{"formula": "Cu2Al3", "sg": "P-3m1", "case": "silver incorporated on the aluminum sublattice (AgAl) (11-fold site), 1/18 substitution", "xc": "r2SCAN+SOC", "density of states within about 0.4 eV of the Fermi level [states/eV per atom]": 0.235}
{"formula": "Ti5Cu3", "sg": "Im-3m", "xc": "r²SCAN", "remark": "doubtful: the average over energy may be far from the value at the Fermi level itself, and can even change the other way", "density of states within about 0.4 eV of the Fermi level [states/eV per atom]": 1.511}
{"formula": "TaSnPt2Se8", "sg": "Pm", "case": "neutral tantalum interstitial (Ta_i), 24-atom supercell", "xc": "r²SCAN", "density of states within about 0.4 eV of the Fermi level [states/eV per atom]": 0.328}
{"formula": "ordered Ta0.8Nb0.2C", "sg": "I4/m", "case": "(001) slab, 8.9 Å thick film", "xc": "r2SCAN+SOC", "remark": "doubtful", "density of states within about 0.2 eV of the Fermi level [states/eV per atom]": 0.270}
{"formula": "Ba3Zn2P4", "sg": "C2/m", "case": "(010) surface, 8.6 Å film", "xc": "r²SCAN", "electron affinity [eV]": 2.4}
{"formula": "GdSi", "case": "(010) film, about 8 Å thick, with La for the outermost Gd", "xc": "HSE", "work function [eV]": 2.5}
{"formula": "La2Pd3Ga4Sn", "sg": "P-4m2", "xc": "r2SCAN+D3(BJ)-ATM+SOC", "density of states within about 0.4 eV of the Fermi level [states/eV per atom]": 0.511}
{"formula": "ordered Hg0.5Zn0.5O", "sg": "I-42d", "case": "(110) slab, 7.0 Å thick film", "xc": "GGA-PBEsol", "electron affinity [eV]": 4.9}
{"formula": "Mg2Cd2S3Te", "sg": "P3m1", "case": "selenium incorporated on the tellurium sublattice (SeTe), 1/4 substitution", "xc": "r²SCAN", "lattice constant a [Å]": 4.198, "lattice constant c [Å]": 13.61, "mean distance from the doped site to its 4 nearest neighbours [Å]": 2.616, "change in volume per atom [%]": -1.421}
{"formula": "Ta2CN", "sg": "P-6m2", "case": "silicon incorporated on the carbon sublattice (SiC), 1/8 substitution", "xc": "HSE", "substitution energy [eV]": 3.6}
{"formula": "Ga3NAsSb", "sg": "Imm2", "case": "(010) slab, 7.8 Å thick film", "xc": "r²SCAN", "calculated band gap [eV]": 0.0}
{"formula": "Pt3SSe3Te2", "sg": "P1", "case": "iodine incorporated on the tellurium sublattice (ITe) (site 1 of 2), 1/8 substitution", "xc": "GGA-PBEsol", "lattice constant a [Å]": 3.827, "lattice constant b [Å]": 5.012, "lattice constant c [Å]": 10.11, "mean distance from the doped site to its 3 nearest neighbours [Å]": 2.718, "change in volume per atom [%]": 0.640}
{"formula": "Co2Pt3Ni4", "sg": "C2/m", "xc": "PET-OMat-S (machine-learned potential)", "shear modulus (Hill average) [GPa]": 88.78, "Young's modulus (Hill average) [GPa]": 230.9, "Poisson's ratio (Hill average)": 0.301, "longitudinal speed of sound in a polycrystal [km/s]": 4.753, "transverse speed of sound in a polycrystal [km/s]": 2.538, "elastic Debye temperature [K]": 363.2}
{"formula": "Hf3Ta2Ga3", "sg": "P-31m", "xc": "GGA-PBEsol", "density of states within about 0.4 eV of the Fermi level [states/eV per atom]": 0.545}
{"formula": "Sn3Si4", "sg": "C2/m", "case": "neutral tin interstitial (Sn_i), 42-atom supercell", "xc": "HISS", "remark": "doubtful: the cell, or its vacuum, may be too small for this result", "density of states within about 0.4 eV of the Fermi level [states/eV per atom]": 0.089}
{"formula": "TaNbV2O10", "sg": "P1", "case": "neutral O vacancy (site 7 of 10), 28-atom cell", "xc": "r²SCAN", "remark": "doubtful", "calculated widest gap near the Fermi level [eV]": 1.405}
{"formula": "CoAu2CuSn4", "sg": "P3m1", "xc": "GGA-PBEsol", "remark": "without LO-TO splitting", "highest zone-center phonon frequency [cm-1]": 244}
{"formula": "Zr5Sn3S", "sg": "P63/mcm", "case": "neutral Zr vacancy (17-fold site), 36-atom cell", "xc": "r²SCAN", "density of states within about 0.4 eV of the Fermi level [states/eV per atom]": 0.469}
{"formula": "Ag25Ge2", "sg": "I4/mmm", "case": "middle dopant pair", "xc": "GGA-PBEsol", "remark": "doubtful", "density of states within about 0.4 eV of the Fermi level [states/eV per atom]": 0.262, "interaction energy of the pair (negative for attraction) [eV]": 0.031}
{"formula": "SrSn2Te3", "sg": "Pmc21", "case": "(110) slab, 12.1 Å thick film", "xc": "HSE", "ionization energy [eV]": 4.7}
{"formula": "Hf2SnSe4Te2", "sg": "P3m1", "case": "lanthanum incorporated on the hafnium sublattice (LaHf) (next to 6 Se), 1/8 substitution", "xc": "optB88-vdW", "density of states within about 0.4 eV of the Fermi level [states/eV per atom]": 0.259}
{"formula": "Mg2PtSn", "sg": "P63/mmc", "case": "(0001) slab, 4.2 Å thick film", "xc": "HSE", "remark": "doubtful: it includes the strain energy of another functional's geometry", "surface energy [J/m2]": 1.0}
{"formula": "HfTa3WC5", "sg": "I4mm", "case": "(110) slab, 6.7 Å thick film", "xc": "rev-vdW-DF2", "work function [eV]": 3.9}
{"formula": "Ba3In2As3P", "sg": "Cm", "xc": "r²SCAN", "volume [Å³/atom]": 31}